1. AuInN2Ti4 (P-6m2): r2SCAN meta-GGA unit-cell edge length a 3.061 Å, c 13.68 Å
2. YGe2 (Fddd): r2SCAN meta-GGA unit-cell edge length a 5.605 Å, lattice parameter b 5.610 Å, c 16.55 Å, density ρ 5.977 g/cm3, average nearest-neighbor distance ⟨d_NN⟩ 2.706 Å, average distance from Y to its 12 nearest neighbors 3.214 Å